Simulation summary

Calculations on GaNiMg14 (Amm2) with r2SCAN yield a volume of 20.8 Å³ per atom. Calculations on WCsSbO6 (Ima2) with r2SCAN yield a mean electron mass of 2.10 electron masses. Calculations on AlZnPd4Zr2 (P-3m1) with r2SCAN yield a shear modulus of 48.1 GPa, a Young's modulus of 131 GPa, a Poisson ratio of 0.36, a density of 8.55 g/cm³, a hydrostatic bulk modulus of 155 GPa and a universal anisotropy index of 0.26. With r2SCAN, we obtain for strontium monogermanide (Cmcm) a reflectance (450 nm) of 45 %, a reflectance (550 nm) of 39 %, a reflectance (633 nm) of 38 % and a reflectance (650 nm) of 38 %. With r2SCAN, we obtain for Ga3Zn4La2Si (P-4m2) an absorption of a small sphere in water (400 to 700 nm) of 12 μm²/μm³ and an absorption of a small sphere in water (700 to 1350 nm) of 5.2 μm²/μm³. Calculations on PuRb2O2F4 (C2/m) with r2SCAN shifted to the HSE06 gap yield a refractive index at 589 nm (at 37° from c) of 1.53, a refractive index at 589 nm (along b) of 1.55 and a refractive index at 589 nm (at 39° from a) of 1.75. Calculations on Mn2Cm3Sb3O14 (R-3m) with r2SCAN+U shifted to the HSE06 gap yield a refractive index at long wavelengths of 2.03, an electronic permittivity of 4.13, a refractive index at 589 nm of 2.08, a birefringence at long wavelengths of 0.008, a birefringence at 589 nm of 0.010 and an onset of direct absorption at 1 per μm of 3.22 eV. Calculations on AgGaS2O8 (C2/m) with HSE06 yield a theoretical band gap of 4.98 eV. Calculations on ZrHfAs (Pnma) with r2SCAN yield a states at Fermi level with spin-orbit coupling of 0.69 per eV per atom. With r2SCAN, we obtain for CoNi2CuAl4 (R-3m) a plasma frequency of 4.76 eV, a rms Fermi velocity of 6.59 ×10⁵ m/s, a resistivity times mean free path of 15.0 ×10⁻¹⁶ Ω m², a lowest plasma frequency of 3.20 eV, a highest plasma frequency of 5.37 eV and a resistivity times mean free path along best axis of 11.5 ×10⁻¹⁶ Ω m². With r2SCAN+rVV10, we obtain for C16H11F3O (P-1) a mean Bader charge (C) of 0.16 e, a mean Bader charge (H) of 0.07 e, a mean Bader charge (O) of -1.20 e and a mean Bader charge (F) of -0.68 e. Calculations on Ga2Te2S (Cc) with r2SCAN+rVV10 yield an electrons per atom (filled shells, Ga 4s) of 1.1, a band centre from the valence band top (filled shells, Ga 4s) of -7.79 eV, an electrons per atom (filled shells, Ga 4p) of 1.8, an electrons per atom (filled shells, Te 5s) of 1.7, a band centre from the valence band top (filled shells, Te 5s) of -11.32 eV and an electrons per atom (filled shells, Te 5p) of 4.2.